Simulation summary

compound	symmetry	functional	result
SrPtAu2In	Imm2	r2SCAN	Vzz at the Pt nucleus 19.8 ×10²¹ V/m²; (Vxx − Vyy)/Vzz at the Pt site 0.96
HgGeAsBr	P3m1	r²SCAN+rVV10	Vzz at the Hg nucleus -30.7 ×10²¹ V/m²; (Vxx − Vyy)/Vzz at the Hg site 0.00; absolute value of eQV_zz/h at the mercury nucleus 287 MHz; highest-frequency Hg NQR line 144 MHz
Ga5PtLa2	No. 63	r2SCAN	Vzz at the Pt nucleus 40.1 ×10²¹ V/m²; (Vxx − Vyy)/Vzz at the Pt site 0.38
IrScMnO6	No. 163	r²SCAN+U	Vzz at the Mn nucleus 0.33 ×10²¹ V/m²; absolute value of eQV_zz/h at the manganese nucleus 2.60 MHz; highest-frequency Mn NQR line 0.781 MHz
Al5IrCr	No. 123	r2SCAN	Vzz at the Ir nucleus 13.8 ×10²¹ V/m²; (Vxx − Vyy)/Vzz at the Ir site 0.00
PbHgNa2	No. 63	r2SCAN	Vzz at the Hg nucleus -41.9 ×10²¹ V/m²; (Vxx − Vyy)/Vzz at the Hg site 0.28
Pd2Ba8As	No. 2	r²SCAN+rVV10	Vzz at the As nucleus -0.39 ×10²¹ V/m²; (Vxx − Vyy)/Vzz at the As site 0.98; absolute value of eQV_zz/h at the arsenic nucleus 2.91 MHz; highest-frequency As NQR line 1.67 MHz
Sn12InAu4	No. 204	r2SCAN	Vzz at the Au nucleus 8.27 ×10²¹ V/m²; (Vxx − Vyy)/Vzz at the Au site 0.00; absolute value of eQV_zz/h at the gold nucleus 109 MHz; highest-frequency Au NQR line 54.7 MHz